Computed values

Compound	Symmetry	Method	Result
triclinic Cu1 Mn2 O9 Sr4	P1, triclinic	r²SCAN+U shifted to the HSE06 gap	long-wavelength refractive index 2.05; optical dielectric constant 4.20; 589 nm refractive index 2.11; long-wavelength birefringence 0.126; optical birefringence at 589 nm 0.148; Abbe coefficient 23
monoclinic Cu1 F8 Zn2	C2/m, monoclinic	r2SCAN	g(EF) 0.21 per eV per atom
C14 CaAl2	P63/mmc	r2SCAN	g(EF) 0.44 per eV per atom
orthorhombic Cu1 Pd6 Pt5	Cmmm, orthorhombic	r2SCAN	mean Pd Bader volume 14.1 Å³; mean Pt Bader volume 16.4 Å³; mean Cu Bader volume 10.7 Å³
orthorhombic Li1 Mg1 O4 Sb1	Imma, orthorhombic	r2SCAN	magnitude of e²qQ/h at the Mg site 7.47 MHz; max. NQR freq. (Mg) 2.18 MHz; EFG Vzz (Sb) -19.7 ×10²¹ V/m²; electric field gradient asymmetry η at the antimony nucleus 0.51; magnitude of e²qQ/h at the Sb site 259 MHz; max. NQR freq. (Sb) 74.3 MHz
tetragonal ordered Rb0.5Na0.5TlBr4	I-4, tetragonal	r²SCAN+rVV10	magnitude of e²qQ/h at the Na site 0.545 MHz; max. NQR freq. (Na) 0.273 MHz
Hg12SnF7	P1	r²SCAN+rVV10	density of states at the Fermi energy including spin-orbit interaction 0.10 per eV per atom
monoclinic C12H12MnN10O2	P21/c, monoclinic	r²SCAN+rVV10	EFG Vzz (Mn) -2.76 ×10²¹ V/m²; electric field gradient asymmetry η at the manganese nucleus 0.50; magnitude of e²qQ/h at the Mn site 22.0 MHz; max. NQR freq. (Mn) 6.31 MHz; EFG Vzz (O) -11.7 ×10²¹ V/m²; electric field gradient asymmetry η at the oxygen nucleus 0.79
tetragonal Co8 La1 Si5	I4/mcm, tetragonal	r2SCAN	La 5d PDOS at EF (states/eV/La atom) 0.38; La 4f PDOS at EF (states/eV/La atom) 0.043; Co 3d PDOS at EF (states/eV/Co atom) 0.37; Si 3p PDOS at EF (states/eV/Si atom) 0.21
tetragonal Ba2 Ir1 N1 Pt1	P4/mmm, tetragonal	r²SCAN+rVV10	unscreened Drude plasma energy 3.91 eV; minimum unscreened plasma energy over polarizations 0.94 eV; ħω of the lowest plasmon 11.22 eV; total solar absorptance of an opaque surface 51 %; light transmittance τv of a 10 nm layer 38 %; width of the energy range where the principal components of Re ε differ in sign 0.73 eV
hexagonal Nd1 Sn1 Zn1	P63/mmc, hexagonal	r2SCAN	shortest Zn–Sn distance 2.70 Å; shortest Nd–Zn distance 3.04 Å; shortest Nd–Sn distance 3.26 Å
hexagonal yttrium palladium bismuthide	P63mc, hexagonal	r2SCAN	average QTAIM charge of Y 1.69 e; average QTAIM charge of Pd -0.96 e; average QTAIM charge of Bi -0.73 e